Calculated properties

## tetragonal hafnium dihydride, neutral missing H atom, 24-atom host supercell, H-rich regime
DFT (PBE) results
remark: doubtful: it includes the strain energy of another functional's geometry
defect formation energy: 0.6 eV

## trigonal WMoSSe₃ [P3m1], neutral missing Se atom (site 1 of 3), relative to the pure elements, supercell of 24 atoms
DFT (PBE) results
remark: doubtful: it includes the strain energy of another functional's geometry
defect formation energy: 2.6 eV

## rhombohedral ordered Ga₀.₅Al₀.₅As [R3m], neutral Ga self-interstitial, relative to the pure elements, supercell of 32 atoms
PBE+D3(BJ) results
remark: doubtful: it includes the strain energy of another functional's geometry
defect formation energy: 2.6 eV

## Ge2STe [Pm], neutral Te vacancy, 32-atom cell, from the pure elements
DFT (PBE) results
remark: doubtful: it includes the strain energy of another functional's geometry
defect formation energy: 1.1 eV

## monoclinic KLaAl₈ [C2/m], neutral missing Al atom (site 3 of 4), relative to the pure elements, supercell of 30 atoms
DFT (PBEsol) results
remark: doubtful: it includes the strain energy of another functional's geometry
defect formation energy: 0.9 eV

## monoclinic In₂Al₄P₃As₃ [Cm], neutral missing As atom (next to 3 Al and 1 In), relative to the pure elements, supercell of 36 atoms
DFT (PBEsol) results
defect formation energy: 3.5 eV

## monoclinic Sn₃Ge₂SiN₈ [Pm], neutral missing Sn atom (site 1 of 3), relative to the pure elements, supercell of 28 atoms
DFT-LDA results
remark: doubtful: it includes the strain energy of another functional's geometry
defect formation energy: 8.7 eV

## trigonal Rh₃Si₂ [P-3m1], neutral missing Si atom, in-plane strain: -1% biaxial, plane: (0001), cell size: 30 atoms, μ_Si at the Si-rich limit
SevenNet-0 (machine-learned potential) results
defect formation energy: 2.8 eV

## C15 SrPd₂, neutral missing Sr atom, 24-atom host supercell, Pd-rich regime
DFT (PBE) results
defect formation energy: -0.2 eV

## trirutile zinc antimonate, neutral missing O atom (site 2 of 2), relative to the pure elements, supercell of 36 atoms
MACE-MPA-0 (machine-learned potential) results
defect formation energy: 3.3 eV

## ZrSnS4 [P-3m1], neutral S vacancy (next to 3 Zr), 24-atom cell, from the pure elements
DFT (PBEsol) results
remark: doubtful: it includes the strain energy of another functional's geometry
defect formation energy: 3.6 eV

## tetragonal ordered Ge₀.₅Si₂.₅N₄ [I-4], neutral missing Si atom (site 1 of 2), relative to the pure elements, supercell of 28 atoms
PBE+D3 results
remark: doubtful: it includes the strain energy of another functional's geometry
defect formation energy: 10.0 eV

## hexagonal In₂Bi [P-6m2], neutral missing In atom (11-fold site), 27-atom host supercell, Bi-rich regime
r2SCAN meta-GGA results
remark: doubtful: it includes the strain energy of another functional's geometry
defect formation energy: 0.4 eV

## C15b MgCu₄Sn, neutral missing Sn atom, relative to the pure elements, supercell of 24 atoms
r2SCAN meta-GGA results
defect formation energy: 2.1 eV

## A15 Nb₃Pt [Pm-3n], neutral missing Nb atom, 32-atom host supercell, Nb-rich regime
DFT (PBEsol) results
defect formation energy: 2.4 eV

## rhombohedral GeSb₂S₄ [R3m], neutral Ge on the Sb site (site 1 of 2), relative to the pure elements, supercell of 28 atoms
SevenNet-l3i5 (machine-learned potential) results
remark: doubtful: it includes the strain energy of another functional's geometry
defect formation energy: -0.1 eV